DFT results

- HfZrPd2 in Pmmm, No. 47: PET-OMAD-S (machine-learned potential) (remark: doubtful) shear modulus (Hill average) 22.95 GPa, Young's modulus (Hill average) 65.24 GPa, Poisson's ratio (Hill average) 0.421, longitudinal speed of sound in a polycrystal 3.889 km/s, transverse speed of sound in a polycrystal 1.434 km/s, elastic Debye temperature 185.1 K
- CaNi3Al2 in P6/mmm, No. 191: vdW-DF3-opt1 shear modulus (Hill average) 69.56 GPa, Young's modulus (Hill average) 173.9 GPa, elastic constant C11 190.3 GPa, elastic constant C12 58.67 GPa, elastic constant C13 78.58 GPa, elastic constant C33 243.8 GPa
- Sr2AgGa in Fm-3m, No. 225: MACE-MPA-0 (machine-learned potential) shear modulus (Hill average) 18.35 GPa, Young's modulus (Hill average) 44.99 GPa, elastic constant C11 45.81 GPa, elastic constant C12 18.13 GPa, elastic constant C44 22.16 GPa, Poisson's ratio (Hill average) 0.226
- In3Al2P5 in I-4m2, No. 119: PET-OMat-S (machine-learned potential) shear modulus (Hill average) 37.15 GPa, Young's modulus (Hill average) 94.21 GPa, elastic constant C11 125.1 GPa, elastic constant C12 28.01 GPa, elastic constant C13 51.06 GPa, elastic constant C33 98.61 GPa
- Hf2ZnGa in Amm2: PET-OMat-S (machine-learned potential) shear modulus (Hill average) 61.33 GPa, Young's modulus (Hill average) 155.9 GPa, Poisson's ratio (Hill average) 0.271, longitudinal speed of sound in a polycrystal 4.206 km/s, transverse speed of sound in a polycrystal 2.357 km/s, elastic Debye temperature 295.3 K
- Ca2AuO2Br in R-3m, No. 166: PBEsol shear modulus (Hill average) 22.87 GPa, Young's modulus (Hill average) 61.13 GPa, elastic constant C11 99.16 GPa, elastic constant C12 50.74 GPa, elastic constant C13 37.32 GPa
- WRu2Co in P4/mmm, No. 123: PET-OMat-S (machine-learned potential) shear modulus (Hill average) 150.4 GPa, Young's modulus (Hill average) 382.1 GPa, elastic constant C11 412.4 GPa, elastic constant C12 184.6 GPa, elastic constant C13 225.9 GPa, elastic constant C33 401.4 GPa
- Fe3Mo3Ge2 in R32, No. 155: PET-OMat-S (machine-learned potential) shear modulus (Hill average) 54.05 GPa, Young's modulus (Hill average) 148.7 GPa, highest zone-centre vibration of the computed cell 285.6 cm⁻¹, energy of mixing from Fe3Ge and Mo3Ge in the Pm-3n structure 158.1 meV/atom, Poisson's ratio (Hill average) 0.375, longitudinal speed of sound in a polycrystal 5.417 km/s
- CaAgSb in P6_3mc, No. 186: PET-OMAD-S (machine-learned potential) shear modulus (Hill average) 32.16 GPa, Young's modulus (Hill average) 81.00 GPa, elastic constant C11 109.9 GPa, elastic constant C12 56.48 GPa, elastic constant C13 25.86 GPa, elastic constant C33 83.27 GPa
- W4Te5Se3 in Cm, No. 8: rVV10 shear modulus (Hill average) 29.20 GPa, Young's modulus (Hill average) 71.42 GPa, highest zone-centre vibration of the computed cell 261.5 cm⁻¹, energy of mixing from WSe2 and WTe2 in the P63/mmc structure 16.80 meV/atom, Poisson's ratio (Hill average) 0.223, hole mass (harmonic mean over directions) 1.275 m_e
- Eu2Co4AsP3 in Amm2: PET-OMat-S (machine-learned potential) (remark: doubtful: it relaxed to a cell whose proportions differ from the given one's by over 8%) shear modulus (Hill average) 28.25 GPa, Young's modulus (Hill average) 74.08 GPa, Poisson's ratio (Hill average) 0.311, longitudinal speed of sound in a polycrystal 3.727 km/s, transverse speed of sound in a polycrystal 1.951 km/s, elastic Debye temperature 258.8 K
- Sc3LiAl2 in P4/mmm, No. 123: SevenNet-l3i5 (machine-learned potential) shear modulus (Hill average) 14.23 GPa, Young's modulus (Hill average) 39.51 GPa, elastic constant C11 79.44 GPa, elastic constant C12 40.58 GPa, elastic constant C13 58.70 GPa, elastic constant C33 58.41 GPa
- Mn4Co3Ni in P4/mmm, No. 123: MACE-MPA-0 (machine-learned potential) shear modulus (Hill average) 93.41 GPa, Young's modulus (Hill average) 236.9 GPa, elastic constant C11 239.9 GPa, elastic constant C12 135.0 GPa, elastic constant C13 133.8 GPa, elastic constant C33 248.8 GPa
- CdHg2In3Sb3Te3 in Cm, No. 8: MACE-MPA-0 (machine-learned potential) shear modulus (Hill average) 14.40 GPa, Young's modulus (Hill average) 38.27 GPa, Poisson's ratio (Hill average) 0.329, longitudinal speed of sound in a polycrystal 3.044 km/s, transverse speed of sound in a polycrystal 1.538 km/s, elastic Debye temperature 154.8 K
- Nb6InBi in Pm-3, No. 200: PET-OMAD-S (machine-learned potential) shear modulus (Hill average) 47.23 GPa, Young's modulus (Hill average) 128.4 GPa, highest zone-centre vibration of the computed cell 199.4 cm⁻¹, energy of mixing from Nb3In and Nb3Bi in the Pm-3n structure -9.552 meV/atom, Poisson's ratio (Hill average) 0.360, longitudinal speed of sound in a polycrystal 4.671 km/s
- Mg7ZnGe4 in P-43m, No. 215: PET-OMAD-S (machine-learned potential) shear modulus (Hill average) 32.33 GPa, Young's modulus (Hill average) 80.40 GPa, highest zone-centre vibration of the computed cell 305.9 cm⁻¹, Poisson's ratio (Hill average) 0.244, longitudinal speed of sound in a polycrystal 5.231 km/s, transverse speed of sound in a polycrystal 3.046 km/s
- In4P2AsSb in P-4m2, No. 115: PBEsol shear modulus (Hill average) 25.93 GPa, Young's modulus (Hill average) 67.48 GPa, elastic constant C11 95.62 GPa, elastic constant C12 29.60 GPa, elastic constant C13 44.59 GPa, elastic constant C33 79.56 GPa
- Ba2MgCu in R3m, No. 160: MACE-MPA-0 (machine-learned potential) shear modulus (Hill average) 5.62 GPa, Young's modulus (Hill average) 14.18 GPa, elastic constant C11 18.56 GPa, elastic constant C12 7.34 GPa, elastic constant C13 5.17 GPa, elastic constant C33 17.08 GPa
- CsK3Au2As2 in Pm, No. 6: PBEsol shear modulus (Hill average) 8.73 GPa, Young's modulus (Hill average) 23.01 GPa, Poisson's ratio (Hill average) 0.318, longitudinal speed of sound in a polycrystal 2.463 km/s, transverse speed of sound in a polycrystal 1.273 km/s
- Ta3Cu2 in I4/mmm, No. 139: EAM (force field) shear modulus (Hill average) 42.64 GPa, Young's modulus (Hill average) 115.0 GPa, elastic constant C11 146.6 GPa, elastic constant C12 117.7 GPa, elastic constant C13 110.5 GPa, elastic constant C33 170.1 GPa
- Be2Hg5Te7 in R3m: PBEsol shear modulus (Hill average) 16.04 GPa, Young's modulus (Hill average) 43.02 GPa, elastic constant C11 64.04 GPa, elastic constant C12 31.95 GPa, elastic constant C13 32.26 GPa, elastic constant C33 87.93 GPa
- TiMoS4 in R3m, No. 160: GFN1-xTB (tight binding) (remark: doubtful: it relaxed to a cell whose proportions differ from the given one's by over 8%) shear modulus (Hill average) 20.26 GPa, Young's modulus (Hill average) 54.03 GPa, elastic constant C11 141.5 GPa, elastic constant C12 50.52 GPa, elastic constant C13 15.72 GPa
- Ba2CoIr3As4 in C222: PET-OMat-S (machine-learned potential) shear modulus (Hill average) 35.64 GPa, Young's modulus (Hill average) 92.33 GPa, highest zone-centre vibration of the computed cell 244.1 cm⁻¹, energy of mixing from BaIr2As2 and BaCo2As2 in the I4/mmm structure 5.415 meV/atom, Poisson's ratio (Hill average) 0.295, longitudinal speed of sound in a polycrystal 3.620 km/s
- GaAl2As3 in Immm, No. 71: GFN1-xTB (tight binding) shear modulus (Hill average) 27.75 GPa, Young's modulus (Hill average) 74.75 GPa, Poisson's ratio (Hill average) 0.347, longitudinal speed of sound in a polycrystal 4.629 km/s, transverse speed of sound in a polycrystal 2.243 km/s, elastic Debye temperature 289.2 K